formula & symmetry & theory & cell volume per atom [Å³ per atom] \\
\hline
orthorhombic MnAl₆ & Cmcm, orthorhombic & GGA-PBEsol & 15.0 \\